Formula	Space group	Functional	Result
La2IrZn	Amm2	r2SCAN	volume 25.8 Å3/atom
CaNi4Ir2	I4/mmm	r2SCAN	stiffness matrix element C11 265 GPa; stiffness matrix element C12 141 GPa; stiffness matrix element C13 119 GPa; stiffness matrix element C33 386 GPa; stiffness matrix element C44 73.7 GPa; stiffness matrix element C66 106 GPa